r²SCAN+rVV10 gives the reaction Nb-O + NH3 → Nb-NH2 + H-O of one molecule with one Nb-O bond in amorphous-phase Nb2O5 (transition state at one 3.39 Å bond chosen for its low TS energy, attacked Nb coordinated by 5 O, leaving O by 2 Nb at 113° and 134° to that bond) (remark: a learned potential made the glass; other bonds change too; the attacked bond doesn't fully break) an atoms-in-molecules (AIM) charge on the Nb undergoing attack of 2.77 e, a Bader charge on the leaving O atom of -1.26 e, a Bader charge on the N atom of the molecule of -1.40 e and an AIM charge on the hydrogen atom being transferred of 0.64 e.